Computed values

[r2SCAN+rVV10] Zr3AlN(010)/RuSi(110) (remark: this method failed a lab check: work of separation): work of separation = 4.42 J/m^2
[r2SCAN+rVV10] RbF(100)/LiF(100): work of separation = 0.439 J/m^2, shortest nearest-neighbour distance across the interface = 2.02 Å, interface dipole = -1.23 eV
[r2SCAN+rVV10] Fe(110) on ZrO2(−111) (baddeleyite structure) (remark: this method failed a lab check: a work of adhesion's change between two substrates): work of separation = 1.67 J/m^2, effective work of adhesion min(W_sep, 2γ_metal) = 1.67 J/m^2, contact angle (CA) = 114 deg [measured: Fe on ZrO2: work of adhesion 1.37 J/m² (liquid metal, in Ar + H2, sessile drop contact angle)]
[r2SCAN+rVV10] LaOCl(001)/PdSe(001): work of separation = 0.378 J/m^2, shortest nearest-neighbour distance across the interface = 2.55 Å, interface dipole = -0.599 eV